Compound & Space group & Method & Result \\
\hline
Li₅W₃O₁₁(OH) & #2 & r²SCAN & magnetic moment 0.00 Bohr magnetons per atom \\
Tl₂YSb₄O₁₂Cl & #163 & r2SCAN+rVV10 & formation energy -1.82 eV atom⁻¹ \\